DFT results

| formula | space group | system | theory | result |
|---|---|---|---|---|
| Zn3K2P2Br2 | Ima2, orthorhombic | +4.5% [001]/[100] shear strain | PBE | mean nearest-neighbour (NN) spacing 2.610 Å; minimum first-shell distance around K 3.391 Å; maximum first-shell K–neighbour separation r_max 4.367 Å |
| ordered Cd0.5Hg0.5Br2 | - | nanosheet | HSE06 | calculated band-gap energy 3.25 eV |
| MgAg2C2O6 | R-3, rhombohedral | - | LAK | calculated band-gap energy 1.97 eV |
| ordered Ta0.5Nb0.5C | P-6m2, hexagonal | [11-20] axis strained uniaxially by +2% | PET-OMat-S (machine-learned potential) | strain energy 0.697 meV atom⁻¹; uniaxial stress (+ tensile, − compressive) 1.048 GPa |